Simulation summary

We ran CCSD(T)//ωB97X-D3(BJ) on the gas-phase dissociative ionization e⁻ + BF(OH2) → BF⁺ + H2O + 2 e⁻ (remark: not checked against measurements; the neutral has a lower form) and found that its thermochemical threshold at 0 K is 11.14 eV.